Calculated properties

Crystal	Symmetry	Case	Theory	Remark	Maximum zone-center phonon frequency (no LO-TO splitting) [1/cm]
TlPbTeCl	R3m	-	r²SCAN	without LO-TO splitting	129
In2AlN2Sb	P3m1	-	PBEsol	without LO-TO splitting	764
MgTe	R3m	-	PET-OMAD-S (machine-learned potential)	without LO-TO splitting	264
Ge5Si3C6	Cm	-	PET-MAD-S 1.6 (machine-learned potential)	without LO-TO splitting	859
SbAsP6	R3	-	BLYP+D3(BJ)+SOC	without LO-TO splitting	386
Mo3Rh2Pt	P-6m2	-	r²SCAN	without LO-TO splitting	207
AlBN2	Pmc21	at 6 GPa	r²SCAN	without LO-TO splitting	1035
ScTaB4	Immm	-	PBEsol	without LO-TO splitting	859